Calculated properties

## wurtzite GaN (space group #186), B–Sc complex (BGa–ScGa), charge +1, spin 1/2, about Cs symmetry, nucleus: Ga with 4 N at 1.92 to 1.96 Å, 1.96 Å from the atom with the most spin
PBEsol on HSE06 geometries results
quadrupole coupling eQVzz/h of ⁶⁹Ga: 11.0 MHz
net spin on the atom (in its Voronoi cell): 0.000 electrons